First-principles data

H/Si0.5Ge0.5(100)-(2×1) with two H per dimer, one on each atom, surface Si atom (bonded to 2 Si and Ge, and to Sn of the adsorbate; 0.1 Å below the adsorbate-free surface's top heavy atom) beside the adsorbed product of the step Si-H* + Sn(NMe2)4 → Si-Sn(NMe2)3* + HNMe2, adsorbate coverage of 0.82 per nm² / r2SCAN+rVV10 (remark: one random arrangement of the alloy; the product may have lower forms) / Si-Si bond distance: 2.36 Å / d(Si–Ge): 2.47 Å / Si–Sn(ads) bond length: 2.59 Å
a bilayer of ZrSSe (S-Zr-Se from the bottom) on HfSe2 in AbC BcA stacking, sites lettered from the bottom, anions in capitals, strained to a common lattice / HSE06 on r2SCAN+rVV10 geometries (remark: not checked against measurements) / computed bandgap energy: 1.1 eV
hexagonal GaN, defect pair of Zn incorporated on the Ga sublattice and the Ga vacancy, total magnetic moment 2 μB for q = -2 and 1 μB for q = -3, metastable configuration at q = -3 / r2SCAN (remark: the pair isn't bound at some charges; such energies were too low in their lab check) / Eem^vert (e⁻ capture, initial q = -2): 0.14 eV / vertical electron photoionization energy of the defect in charge state -3: 1.01 eV / vertical luminescence energy for valence-band hole capture, initial defect charge -3: 1.35 eV / vertical absorption energy for exciting a valence band electron to the defect at charge -2: 2.23 eV
gas-phase dissociative electron attachment e⁻ + Sb(OEt)3 → Sb(OEt)2⁻ + OEt / CCSD(T)//ωB97X-D3(BJ) (remark: not checked against measurements; a structure keeps a stray imaginary mode) / thermodynamic threshold energy at 0 K: 2.11 eV
N2H4* dissociation to NH2NH* + H* on C6H6/Mo(110) with 1.7 C6H6 species/nm², 1.75 nm² of surface per periodic cell / r2SCAN+rVV10//rev-vdW-DF2 (remark: the same calculation in rev-vdW-DF2 missed its lab check on clean surfaces' barriers) / activation energy (Ea) relative to the adsorbed reactant state: 0.48 eV / reverse barrier height, Eb,rev, from products at infinite separation on the surface: 1.90 eV
a-Ga2O3, O atom (bonded to 3 Ga; 2.56 Å from the defect) at an O vacancy (charge 0; the missing O was bonded to 3 Ga; nearest metals Ga at 1.7 Å, Ga at 1.7 Å, Ga at 2.1 Å, Ga at 3.1 Å and Ga at 3.2 Å) / LAK on r2SCAN geometries (remark: such values missed their lab check; a learned potential made the glass) / C_Q (e²qQ/h) of ¹⁷O: 5.01 MHz
amorphous ZrB2 with one Zr atom replaced by V, averaged over sites / r2SCAN (remark: not checked against measurements; a learned potential made the glass; some hops differ from the host atom's; sites were chosen for an easy hop of the host's atom) / Eb(solute–V_Zr), neighbouring pair, positive for attraction: -0.09 eV / difference in vacancy-mediated diffusion activation energy from Zr self-diffusion, taken as barrier difference less vacancy binding energy: 0.20 eV
gas-phase silylation Cu(dmap)2 + Si2H6 → Cu(SiH3)(dmap) + SiH3OCH(CH2N(CH3)2)(CH3), dmap: 1-dimethylamino-2-propoxide / transition-state theory with Eckart tunneling on r2SCAN-D4//ωB97X-D3(BJ) (remark: not checked against measurements) / base-10 logarithm of the limiting high-pressure rate constant k∞ in cm³ molecule⁻¹ s⁻¹ at 100 °C: -20.0 / base-10 logarithm of the limiting high-pressure rate constant k∞ in cm³ molecule⁻¹ s⁻¹ at 200 °C: -19.1 / base-10 logarithm of the limiting high-pressure rate constant k∞ in cm³ molecule⁻¹ s⁻¹ at 300 °C: -18.5 / base-10 logarithm of the limiting high-pressure rate constant k∞ in cm³ molecule⁻¹ s⁻¹ at 400 °C: -18.0